First-principles data

1. an isolated pair of neutral Kr and Pt atoms, lowest electronic state found, head-on collision, by centre-of-mass energy: scalar-relativistic CCSD(T) (remark: not checked against measurements; lacks spin-orbit coupling, which matters here) classical turning point at 1 eV 2.025 angstrom, classical turning point at 3 eV 1.878 angstrom, classical turning point at 10 eV 1.669 angstrom, classical turning point at 30 eV 1.444 angstrom, classical turning point at 100 eV 1.180 angstrom